- the reaction HCHO* → HCO* + H* on Mo(110) precovered with 3.6 PF3 per nm², 1.12 nm² cell: harmonic transition-state theory on optB88-vdW//rev-vdW-DF2 (remark: the same calculation in rev-vdW-DF2 missed its lab check on clean surfaces' barriers; any barrier to entering the layer is left out) log10 of the reactive sticking coefficient at 300 °C, neglecting site blocking by the layer 0.0